* F6 Hg1 Na1 Rb1 (P312, No. 149), neutral interstitial Rb (Rb_i), 27-atom supercell, referenced to the pure elements: r2SCAN+D4 energy of formation -5.77 eV
* ordered In0.75Al0.25As0.75Sb0.25 (Pm, No. 6), neutral antisite In on the Sb sublattice (InSb), 32-atom supercell, referenced to the pure elements: r2SCAN+SOC (remark: doubtful: it includes the strain energy of another functional's geometry) energy of formation 1.58 eV
* MgSc3O (Pm-3m), neutral Mg-on-Sc antisite, 40-atom cell, from the pure elements: LDA (remark: doubtful: it includes the strain energy of another functional's geometry) energy of formation 1.22 eV
* Bi1 H1 In1 Rb1 (R3m, No. 160), neutral antisite Bi on the In sublattice (BiIn), 32-atom supercell, referenced to the pure elements: LDA (remark: doubtful: it includes the strain energy of another functional's geometry) energy of formation 0.96 eV
* C2 Mg1 Zr3 (P63/mmc, No. 194), neutral interstitial Zr (Zr_i), 36-atom supercell, referenced to the pure elements: r2SCAN+D3(BJ) energy of formation 0.54 eV
* NbMnRuIr (F-43m), neutral Ir-on-Mn antisite, 32-atom cell, from the pure elements: r2SCAN energy of formation 2.03 eV
* Hf2 Te6 Ti1 (P-3m1, No. 164), neutral vacant Te site (VTe) (site 1 of 3), 36-atom supercell, referenced to the pure elements: HSE06+D3(BJ) (remark: doubtful: it includes the strain energy of another functional's geometry) energy of formation 4.05 eV
* Bi1 In1 Pt5 (P4/mmm, No. 123), neutral vacant Pt site (VPt) (12-fold site), 28-atom supercell, referenced to the pure elements: PET-OMAD-S (machine-learned potential) energy of formation 0.60 eV
* ordered Hf0.6Zr0.4S1.2Se0.8 (P3m1, No. 156), neutral vacant Hf site (VHf) (next to 6 Se), 45-atom supercell, referenced to the pure elements: r2SCAN+D3(BJ) energy of formation 8.19 eV
* Al5 Ga1 Sb6 (Pmm2, No. 25), neutral antisite Ga on the Sb sublattice (GaSb) (site 1 of 4), 48-atom supercell, referenced to the pure elements: PBEsol (remark: doubtful) energy of formation 1.78 eV
* Fe1 Pt1 Rh2 (P4/mmm, No. 123), neutral vacant Pt site (VPt), 32-atom supercell, referenced to the pure elements: HSE06 (remark: doubtful: it includes the strain energy of another functional's geometry) energy of formation 2.96 eV
* Ge1 Ni3 (P63/mmc, No. 194), neutral antisite Ni on the Ge sublattice (NiGe), nickel-rich, 24 atoms/cell: HSE06 (remark: doubtful: it includes the strain energy of another functional's geometry) energy of formation -0.82 eV
* Y2Au3AgGa4 (P-4m2), neutral Au-on-Y antisite, 30-atom cell, from the pure elements: PBEsol energy of formation 3.37 eV
* Mg1 Ni1 Si1 (P4/nmm, No. 129), neutral interstitial Mg (Mg_i), 48-atom supercell, referenced to the pure elements: LDA (remark: doubtful: it includes the strain energy of another functional's geometry) energy of formation 1.18 eV
* C3 Si2 Zr1 (Pmm2, No. 25), neutral vacant C site (VC) (site 3 of 4), 48-atom supercell, referenced to the pure elements: PBEsol energy of formation -0.25 eV
* Ag3 Pd12 Rh1 (P4/mmm, No. 123), neutral vacant Ag site (VAg) (site 2 of 2), 32-atom supercell, referenced to the pure elements: r2SCAN energy of formation 1.46 eV
* Ni1 Rh2 Ta1 (P4/mmm, No. 123), neutral vacant Ni site (VNi), 32-atom supercell, referenced to the pure elements: r2SCAN energy of formation 2.25 eV
* Ga3AsSb2 (Pmm2), neutral Ga vacancy (site 3 of 4), 24-atom cell, from the pure elements: r2SCAN+rVV10 (remark: doubtful) energy of formation 2.66 eV
* Br4 Cl2 Se1 Tl2 (I4/m, No. 87), neutral vacant Se site (VSe), 36-atom supercell, referenced to the pure elements: PET-OMat-S (machine-learned potential) (remark: doubtful: the cell's symmetry or starting geometry may have kept it from a lower structure) energy of formation 2.48 eV
* Cd3 Mg3 S2 Se4 (Cm, No. 8), neutral antisite S on the Se sublattice (SSe) (site 2 of 4), 36-atom supercell, referenced to the pure elements: r2SCAN energy of formation -0.27 eV
* Ge6 S1 Se1 Te4 (Pm, No. 6), neutral vacant Ge site (VGe) (next to 2 S, 2 Se and 2 Te), 24-atom supercell, referenced to the pure elements: r2SCAN+SOC (remark: doubtful: it includes the strain energy of another functional's geometry) energy of formation -0.06 eV
* Pd4 Rh1 Sc5 (P4/mmm, No. 123), neutral vacant Pd site (VPd) (8-fold site), 40-atom supercell, referenced to the pure elements: PET-MAD-S 1.6 (machine-learned potential) (remark: doubtful: a label or description may not fit the structure that was computed) energy of formation 2.50 eV
* Au4 Si4 Y3 (Immm, No. 71), neutral antisite Au on the Si sublattice (AuSi) (3-fold site), 33-atom supercell, referenced to the pure elements: BEEF-vdW (remark: doubtful: it includes the strain energy of another functional's geometry) energy of formation 0.98 eV
* ordered In0.25Ga0.125Al0.625N (Cm, No. 8), neutral vacant N site (VN) (site 7 of 8), 32-atom supercell, referenced to the pure elements: PBEsol energy of formation 3.87 eV
* Al4 Cu1 Nb1 Ru4 (Amm2, No. 38), neutral antisite Al on the Ru sublattice (AlRu) (next to 4 Al, 4 Nb and 6 Ru), 40-atom supercell, referenced to the pure elements: HSE06 (remark: doubtful: it includes the strain energy of another functional's geometry) energy of formation 1.80 eV
* Cd4 S6 Se1 Zn3 (R3m, No. 160), neutral antisite Se on the S sublattice (SeS) (site 1 of 6), 42-atom supercell, referenced to the pure elements: HSE06 (remark: doubtful: it includes the strain energy of another functional's geometry) energy of formation 0.20 eV
* ordered W0.5Mo0.5P1.25As0.75 (Cm, No. 8), neutral vacant As site (VAs) (next to 2 Mo, 1 P and 1 W), 36-atom supercell, referenced to the pure elements: PBEsol energy of formation 3.06 eV
* Cs2 P1 Se5 (P-1, No. 2), neutral vacant Se site (VSe) (site 5 of 5), 32-atom supercell, referenced to the pure elements: r2SCAN+D3(BJ)-ATM+SOC (remark: doubtful: it includes the strain energy of another functional's geometry) energy of formation 0.47 eV
* Ta4V2C3 (P3m1), neutral Ta vacancy (site 2 of 4), 36-atom cell, from the pure elements: HSE06 (remark: doubtful: it includes the strain energy of another functional's geometry) energy of formation 5.46 eV
* Al2 Au4 Ca1 Sc1 (R-3m, No. 166), neutral antisite Sc on the Ca sublattice (ScCa), 32-atom supercell, referenced to the pure elements: PBEsol energy of formation -0.21 eV
* ordered Mg0.375Cd0.25Zn0.375O (P3m1, No. 156), neutral vacant O site (VO) (site 6 of 8), 64-atom supercell, referenced to the pure elements: r2SCAN energy of formation 4.31 eV
* Au12 In1 Pd3 (P4/mmm, No. 123), neutral interstitial Au (Au_i), 32-atom supercell, referenced to the pure elements: r2SCAN energy of formation 3.32 eV